LaNiAuGa2 in P4/nmm by r2SCAN meta-GGA => nearest neighbours (Ni–Ga) 2.35 Å, nearest neighbours (Au–Ga) 2.66 Å, nearest neighbours (La–Ga) 3.24 Å
Hf2TiPd2Cu2As4 in #6 by r2SCAN meta-GGA => nearest neighbours (Cu–As) 2.38 Å, nearest neighbours (Pd–As) 2.50 Å, nearest neighbours (Ti–As) 2.55 Å, nearest neighbours (Hf–As) 2.72 Å
C5H11NO in P21/c by r2SCAN+rVV10 => nearest neighbours (H–N) 1.02 Å, nearest neighbours (C–H) 1.09 Å, nearest neighbours (C–O) 1.25 Å
LaMgRu in #64 by r2SCAN meta-GGA => nearest neighbours (La–Ru) 2.33 Å, nearest neighbours (Mg–Ru) 2.76 Å